DFT results

amorphous InGaZnO4 of low density (4.75 g/cm³), O atom (bonded to 1 In and 2 Zn at 1.89 to 2.07 Å), defect-free, quenched sample 7
functional: r2SCAN
remark: such values missed their lab check; a learned potential made the glass; the sign means little, as η is near 1
¹⁷O quadrupolar coupling constant C_Q: -3.12 MHz
electric field gradient asymmetry parameter: 0.93

Cl substituting for W at the coincidence interface of tetragonal WSi2(110) with Si-terminated 3C-SiC(111), solute on an W site, 0.5 Å from the interface, 0.71 nm²/solute, 4:9 matched surface cells, rotated 0.2°, SiC strained by -1.7%/-2.5%
functional: r2SCAN
remark: not checked against measurements; an idealized interface, with no sites tried inside the SiC; the solute relaxes over 1 Å off that site
solute segregation energy, referenced to a substitutional site in bulk WSi₂ (negative values favour segregation): -3.45 eV

HfO₂(1̄11) (monoclinic, clean surface), C atom (bonded to 2 O, and to O and Hf of the surface) of intact adsorbed CO2, 0.76 nm⁻² coverage
functional: PBEsol ΔSCF on r2SCAN+rVV10 geometries
remark: not checked against measurements; less sure, as electrons probably drifted into a level that the hole pulls down
carbon 1s core-electron binding energy shift (ΔCEBE) from C bonded to 2 O in gaseous CO₂: -2.77 eV

Au₂Si₂Y (space group I4/mmm, #139)
functional: PBEsol + Boltzmann transport
remark: the same calculation in r2SCAN missed its lab check
phonon-limited electrical resistivity along a at 673 K: 39.8 micro-ohm cm
electron-phonon resistivity at 673 K along [001]: 36.7 micro-ohm cm
directionally averaged electron-phonon resistivity at 673 K: 38.7 micro-ohm cm